DFT results

Task: estimate the r2SCAN result for trigonal calcium zinc bismuth hydride CaZnBiH in P3m1 (remark: doubtful).
Answer: mean clamped-ion dielectric constant 12.74 and zero-frequency electronic refractive index (directional average) 3.569

Task: estimate the LDA result for Ti4AlC2As in P-6m2 (remark: doubtful: it includes the strain energy of another functional's geometry).
Answer: ΔEf -0.89 eV/atom

Q: What does LDA give for cubic magnesium yttrium nitride MgY₃N in Pm3̄m?
A: The electronic density of states near the Fermi level (within about 0.2 eV) is 1.012 states/eV per atom.

Q: What does MACE-MPA-0 (machine-learned potential) give for orthorhombic intermetallic Hf₆Sc₂In in Immm?
A: The vt (polycrystal) is 2.013 km s⁻¹ and the Debye characteristic temperature from elastic data is 237.8 K.

Task: estimate the PBEsol result for trigonal GeSiC in P3m1 (uniaxially strained by -2% along [0001]).
Answer: lowest zone-center optical phonon frequency (negative if imaginary) 78.50 cm-1

Q: What does PBEsol give for trigonal Ga₃As₂Sb in P3m1 (fixed Al₃As₂Sb cell)?
A: The calculated energy gap is 0.00 eV.

Task: estimate the EV93 result for orthorhombic Y₂S₂Se in Immm (+4.5% shear, axes [010] and [100]).
Answer: calculated smallest direct gap 2.487 eV

Task: estimate the HSE06 result for HfTi5Mo2Ga4 in C2/m (+2.4% biaxial strain in the (001) plane, other dimensions held).
Answer: electronic density of states near the Fermi level (within about 0.4 eV) 0.361 states/eV per atom, E_strain 19.18 meV per atom and mean biaxial stress (tension positive) 7.524 GPa